| formula | symmetry | case | method | result |
|---|---|---|---|---|
| SrMg4Y3 | No. 123 | Li incorporated on the Mg sublattice, 1 out of 16 | r2SCAN meta-GGA | density of states within about 0.4 eV of the Fermi energy 0.939 states/eV per atom |
| iron platinum | No. 51 | neutral vacant Fe site, periodic cell with 32 atoms | GGA-PBEsol | density of states within about 0.4 eV of the Fermi energy 0.857 states/eV per atom; near-EF spin polarization 1.03 %; total spin magnetic moment of the cell 2.864 μ_B; largest atomic spin magnetic moment 2.897 μ_B |
| Pd | Fm-3m | Hf substituting for Pd, 1 in 27 | DFT-LDA | density of states within about 0.4 eV of the Fermi energy 1.470 states/eV per atom |
| CrZn6 | No. 139 | In incorporated on the Zn sublattice (site 1 of 2), 1 out of 24 | HSE06 hybrid DFT | density of states within about 0.4 eV of the Fermi energy 0.256 states/eV per atom; total spin magnetic moment of the cell 0.093 μ_B; largest atomic spin magnetic moment 3.370 μ_B |